Calculated properties

Sr4In6O12S (I-43m, cubic); SCAN+rVV10; average volume per atom 22.1 Å^3/atom
InMnRh2 (P4/mmm); PBEsol+DMFT; long-time d-shell moment in the paramagnet (maximum over sites) 3.988 μB; max. instantaneous d moment 4.088 μB